Calculated properties

formula; space group; case; theory; remark; result
amorphous InGaZnO4; -; "In atom (bonded to 5 O; to 6 O without the defect; 2.43 Å from the defect) at an O vacancy (charge +2; the missing O was bonded to 2 In and 2 Zn; nearest metals Zn at 2.2 Å, In at 2.4 Å, In at 2.4 Å, Ga at 3.0 Å and Zn at 3.5 Å)"; HSE06 on r²SCAN geometries; "such values missed their lab check, which had only other elements; a learned potential made the glass; includes a lasting rearrangement of the glass"; C_Q (e²qQ/h) of ¹¹⁵In 171 MHz
aqueous conversion of [Co(C3H2O4)(H2O)4] (octahedral, quartet, ligand bound by 2 carboxyl O) to [Co(C3H2O4)(H2O)5] (octahedral, quartet, ligand bound by 1 carboxyl O); -; "balanced by liquid water; ligand, in any protonation state: malonate"; LC-ωPBE-D3(BJ)/SMD//B3LYP-D4 with no outer waters; not checked against measurements; ΔG° at 25 °C 25.8 kJ/mol
single Mo adatom on 2 ML pseudomorphic Ag/Mo(110); -; -; r²SCAN+rVV10; the added element's arrangement is assumed; "nearest-neighbour distance to Ag at the preferred adsorption site 2.85 Å; had at the global-minimum site (zero at the clean surface's outermost atom) 2.12 Å; Bader charge at the most stable site 0.39 e; absolute Hirshfeld spin moment of the adatom at its most stable site 4.52 μ_B"
bulk tetragonal (P42/nmc) HfO2; -; clamped to the polar phase's lattice in its (100) plane, pseudocubic indices, fourfold axis in the plane along the polar phase's long axis; LDA on r²SCAN+rVV10 geometries; not checked against measurements; energy relative to the polar phase at that lattice 81 meV per formula unit
SiO2(101) (α-cristobalite, 4.9 NH2/nm²); -; band of the N-H stretch of weakly hydrogen-bonded NH bonded to two Si (one mode per cell) at the reacting site after the step N-H* + SiMe3(NMe2) → N-SiMe3* + HNMe2, 1.6 nm² cell; DFT (PBEsol); "not checked against measurements; one of several forms of this termination; the product may have lower forms; rough, from few k-points"; in-plane infrared intensity Ix + Iy per cell 560 km/mol
amorphous Si3N4 film surface with NH2 and NH site densities of 4.3 and 4.3 nm⁻², respectively; -; "Mo(CO)6 adsorbed on a full inhibitor layer of butyltrihydroxysilane (bound by Si(nBu)(OH)3 + NH2* → SiC4H11O3* + NH3; 3.4 per nm²), 1.16 nm² cell"; transition-state theory on rev-vdW-DF2//r²SCAN+rVV10; "not checked against measurements; one patch of a glass that a learned potential made; the slab has a lower form; with estimated vibrations"; log10 k_des (k_des in s⁻¹) for desorption of the intact molecule at 150 °C 12.7
gallium–platinum neutral-atom pair in isolation; -; lowest electronic state found, relative to the separate atoms; scalar-relativistic LDA; "not checked against measurements; lacks spin-orbit coupling, which matters here"; "interatomic potential energy U(r) at r = 1.6 Å 5.484 eV; interatomic potential energy U(r) at r = 1.8 Å -1.771 eV; interatomic potential energy U(r) at r = 2 Å -4.307 eV"
CH3N(CH2)CH2CH(CH3)O/Ni(111) adsorption system; -; -; r²SCAN+rVV10//rev-vdW-DF2; the same calculation in rev-vdW-DF2 missed its lab check; ΔE_form (ref. CH4(g), NH3(g), H2O(g), H2(g)) 3.82 eV
the aqueous cleavage of the Si-H bond of Si(OH)F2-H by water; -; 3 further explicit waters, in pure water, associative path; ωB97M-V/SMD//B3LYP-D4; this method missed its lab check; "Gibbs free energy of the reactant complex relative to the separated reactants at 25 °C 14.6 kJ/mol; Gibbs energy of activation Δ‡G for TS1 measured from the isolated reactants (formation of the Si-O bond, 25 °C) 21.6 kJ/mol; ΔG(INT) vs. separated reactants (adduct, 25 °C) 17.8 kJ/mol; ΔG(TS2) vs. separated reactants (Si-H breaks, 3 H transfers, 25 °C) 77.3 kJ/mol; ΔG(separated reactants → product complex) at 25 °C -80.0 kJ/mol"
Ru(0001) (clean surface); -; reaction phenol → OPh* + H* (by O-H scission), 1.01 nm² cell, gas at 10 Pa; transition-state theory on rev-vdW-DF2//r²SCAN+rVV10; this method missed its lab check on sticking probabilities; "base-10 logarithm of the per-site net rate in s⁻¹ at 150 °C, assuming no competing reactions 4.4; base-10 logarithm of the per-site net rate in s⁻¹ at 250 °C, assuming no competing reactions 4.4; base-10 logarithm of the per-site net rate in s⁻¹ at 350 °C, assuming no competing reactions 4.3; base-10 logarithm of the per-site net rate in s⁻¹ at 450 °C, assuming no competing reactions 4.3"
Ni at the Cu(111)/TiN(111) coincidence interface with Ti-terminated TiN; -; substituting for Cu 1.1 Å from the interface plane, one solute atom per 0.66 nm², matched at 4:3 surface cells, rotated by 30°, TiN strained by -2.4% and -2.4%; DFT (r2SCAN); "not checked against measurements; an idealized interface, with no sites tried inside the TiN"; segregation energy ΔE_seg from a bulk Cu substitutional site (negative if bound) -0.14 eV
InAs (F-43m) with Zn on 3.12% of the In sites (5.6×10²⁰ cm⁻³); -; periodic array of neutral dopants, at the undoped r2SCAN+rVV10 lattice, no spin-orbit coupling; DFT (r2SCAN); the same calculation in HSE06 missed its lab check; "calculated band-gap change ΔEg for jellium hole doping of the pure host to the same carrier concentration 0.010 eV; shift of the absorption edge to higher energy in the dopant-free host with the same number of holes in jellium 0.405 eV; m*_opt (undoped host + jellium, same hole concentration) 0.476 m₀; unscreened Drude plasma frequency of the pure host with equivalent jellium-compensated hole doping 1.27 eV"
a-Ga2O3; -; "O atom (bonded to 3 Ga; 2.96 Å from the defect) at an O vacancy (charge +2; the missing O was bonded to 3 Ga; nearest metals Ga at 2.0 Å, Ga at 2.1 Å, Ga at 2.7 Å, Ga at 3.0 Å and Ga at 3.0 Å)"; LAK on r²SCAN geometries; "such values missed their lab check; a learned potential made the glass"; ¹⁷O QCC (C_Q) 6.25 MHz
amorphous In-Ga-Zn oxide (In:Ga:Zn = 1:3:2); -; "O atom (neighbours Ga at 1.88 Å (which has 3 O), Ga at 1.96 Å (4 O), In at 2.24 Å (6 O), In at 2.43 Å (6 O); 2.19 Å from the defect) at an O vacancy holding one H (charge +1; as H on metal; the missing O was bonded to 2 Ga and 1 Zn; nearest metals Ga at 1.7 Å, Zn at 1.9 Å, Ga at 2.1 Å, Ga at 2.9 Å and In at 3.5 Å)"; HSE06 ΔSCF on r²SCAN geometries; "not checked against measurements; a learned potential made the glass; without the cell's charged background, about 0.2 eV higher per unit of positive charge"; O 1s binding energy relative to the average for oxygen in the defect-free film 0.60 eV
amorphous In-Ga-Zn oxide (In:Ga:Zn = 5:1:3); -; O atom (bonded to 3 In and 1 Zn at 1.99 to 2.25 Å), defect-free, quenched sample 4; HSE06 on r²SCAN geometries; "such values missed their lab check; a learned potential made the glass"; ¹⁷O QCC (C_Q) -1.66 MHz
Al2O3(0001) (α phase, clean surface); -; "surface Al atom (bonded to 3 O, and to N of the adsorbate; 0.3 Å above the adsorbate-free surface's top heavy atom; one of 2 alike) beside reacted ZrCp(NMe2)3 (split into C6H18N3Zr (on Al and O) and C5H5 (on Al)), coverage 0.73 per nm²"; r²SCAN+rVV10; other products may be lower; "shortest Al–O bond length 1.70 Å; longest Al-O bond distance 1.80 Å; aluminum–nitrogen bond distance to the adsorbate 1.91 Å"
Ge; -; substitutional Co dopant, net spin 2 μB at charge -1 and 3 μB at charge -2; DFT (r2SCAN); "depends on the cell's size; the carrier changes its orbital on the way; this level is far from its measurements; from an extrapolated curve; such barriers missed their lab check, and real ones can be far lower"; classical thermal barrier for hole capture from the 1D configuration-coordinate model, starting charge state -2 1.04 eV
GaN; -; O interstitial, neutral, averaged over directions; PBEsol (partly with r²SCAN force constants) + T-matrix and Boltzmann transport; "the same calculation in r2SCAN missed its lab check; rough, as an atom is too loosely held to be harmonic"; "n_defect for a 10% reduction in κL at 300 K 3.9e+18 per cm³; n_defect for a 50% reduction in κL at 300 K 6.4e+19 per cm³"
perovskite (CaTiO3)_8 cell with 1 O missing and Ga occupying 2 of the Ti positions; -; lowest arrangement found, stress-free, space group Pm; HSE06 on r²SCAN+rVV10 geometries; not checked against measurements; calculated energy gap 3.96 eV
BPSG oxide with atomic ratios B/Si = 3/14 and P/Si = 2/14 (simulation cell Si28B6P4O75); -; one CH4 molecule; r²SCAN+rVV10; "not checked against measurements; the glass is a bond-switching model"; "energy of solution at the energetically preferred site (w.r.t. the free gas, negative means bound, median of 5 model cells) -0.29 eV; ZPE-corrected solution energy at the most stable site (relative to the free gas, negative if bound, median of 5 cells) -0.24 eV"
gas-phase dissociative ionization e⁻ + ZnEt(tBu) → Zn(tBu) + C2H5⁺ + 2 e⁻; -; -; r²SCAN-D4//ωB97X-D3(BJ); not checked against measurements; reaction threshold energy from thermochemistry at 0 K 10.70 eV
reaction chd* → cyclo[CH2CHCHCHCHCH]* + H* on Al-terminated γ-TiAl(110); -; chd: 1,3-cyclohexadiene; rev-vdW-DF2; not checked against measurements; ΔrE for separately adsorbed species -0.31 eV
Si nitride Si-N scission by HCl (Si(NH2)2(OH)-NHSiH3 cluster, aqueous phase); -; 3 further explicit waters, etchant at 1 mol/L, its parts already together, associative path; B3LYP-D4/C-PCM; "this method missed its lab check; probably overstates the barrier, as another protonated group would leave first; ωB97M-V's Si-N barriers are far below those from measured etch rates"; free energy rise between the two structures that determine the ωB97M-V barrier (25 °C) 107.9 kJ/mol
gas-phase dissociation Si(tBu)Cl3⁻ → SiCl3 + tBu⁻; -; -; ωB97M-V//ωB97X-D3(BJ); not checked against measurements; energy of dissociation at 0 K 4.05 eV
Cu; Fm-3m; F_Cu-O_i pair, 108-site supercell, 2.48 Å apart, sharing no host neighbours, O beside 5 Cu; RPBE on rescaled r²SCAN geometries; "not checked against measurements; the interaction reaches far, so further shells and periodic images may matter"; binding energy Eb (positive values indicate an attractive interaction) 0.631 eV
CoAl; Pm-3m; random substitution of cobalt by aluminum, 2.8 per 100 lattice sites, or 6% of the Co sites, atoms at rest, averaged over directions; LDA + Kubo-Greenwood on PBEsol geometries; "not checked against measurements; over 15% unsure, as the sampled cells differ; the extrapolation to zero broadening is over 20% unsure"; "residual resistivity ρ0 45.6 micro-ohm cm; residual resistivity per unit defect concentration 16 μΩ cm per % of sites"
amorphous In-Ga-Zn oxide (In:Ga:Zn = 2:1:3); -; "O atom (bonded to 3 In and 1 Zn; 3.22 Å from the defect) at an O vacancy (charge 0; the missing O was bonded to 1 In and 2 Zn; nearest metals In at 1.2 Å, Zn at 2.3 Å, Zn at 2.4 Å, In at 3.0 Å and Zn at 3.1 Å)"; HSE06 on r²SCAN geometries; "such values missed their lab check; a learned potential made the glass; includes a lasting rearrangement of the glass"; ¹⁷O QCC (C_Q) 2.90 MHz
Si2ON2; Cmc2_1; Cu interstitial; DD-RSH-CAM; this charge state isn't settled; "minimum Cu–O interatomic distance in charge state -2 2.17 Å; minimum Cu–Si interatomic distance in charge state -3 2.32 Å"
O-terminated TiN(111) with 1 ML O on the sites of the next N layer and H on 1/3 of the O atoms; -; "reaction O-[C5H13O2Si]* + Hf(NMe2)4 → O-Hf(NMe2)3* + [C5H13O2Si]NMe2 (Hf(NMe2)4 = tetrakis(dimethylamido)hafnium) at a full inhibitor layer of trimethoxy(propyl)silane (bound by Si(nPr)(OMe)3 + H* → SiC5H13O2* + CH4O; 1.8 per nm²), 1.62 nm² cell, gas at 10 Pa"; transition-state theory on r²SCAN+rVV10; "not checked against measurements; from a constrained structure, not a true saddle; other bonds change too; with estimated vibrations"; "log10(A / s⁻¹) for the reaction from the adsorbed state at 250 °C 9.9; log10 of the rate constant from the adsorbed state in s⁻¹ at 250 °C -34.1"
monoclinic HfO2(010) between TiN(001) electrodes with 3.7 more O per nm²; -; "added F atom (bonded to 2 Hf at 2.02 to 2.10 Å with an angle of 108°; 2.6 Å into the monoclinic HfO2(010) from the electrode's outer plane) at interstitial F (2.6 Å into the monoclinic HfO2(010) from the electrode's outer plane) in a stack"; r²SCAN ΔSCF; "atoms' shifts narrowly missed their lab check; one small model of the interface; includes a wider rearrangement of the stack; the oxide's binding energies are probably too high"; F 1s binding energy relative to the Fermi level, calibrated to one measured line 685.05 eV
CHCHCH* → C2H2* + CH* on Ni/Si-terminated NiSi(111); -; -; harmonic transition-state theory on RPBE//rev-vdW-DF2; a much lower path may exist; "log10 k_fwd (s⁻¹) at 200 °C -5.3; log10 k_fwd (s⁻¹) at 300 °C -2.2; log10 k_fwd (s⁻¹) at 400 °C 0.1; log10 of the site-normalized backward rate constant in s⁻¹ at unit coverages, 300 °C -0.4"
Fd-3m Ge_(1−x)Bi_x with x = 0.781% (3.4×10²⁰ substitutional Bi atoms per cm³); -; periodic array of neutral dopants, at the undoped r2SCAN lattice, no spin-orbit coupling, conduction band edge taken at L; DFT (r2SCAN); "the same calculation in HSE06 missed its lab check; the sampled k-points may miss some valleys"; "blue shift of the absorption edge of the undoped host at the same electron concentration in jellium 0.370 eV; m*_opt (undoped host + jellium, same electron concentration) 0.145 m₀; unscreened plasma frequency of the undoped host with the same number of electrons in a jellium background 1.80 eV"